crystal	space group	method	B0 [GPa]
CuAu-I-type Ga2AsSb	-	MACE-MPA-0 (machine-learned potential)	51
LiAg3Cl4	P-43m	PET-OMat-S (machine-learned potential)	27
SnGe2SeTe2	P3m1	MACE-MPA-0 (machine-learned potential)	30
PdSe	P42/mmc	DFT-PBEsol	90
CrTiN2	P4/mmm	PET-OMat-S (machine-learned potential)	214
Ba2VNbO6	P4/mmm	MACE-MPA-0 (machine-learned potential)	140
Li4BaSe2I2	P4/mmm	DFT-PBEsol	23
Na2Ag2SeTe	P4mm	PET-MAD-S 1.6 (machine-learned potential)	35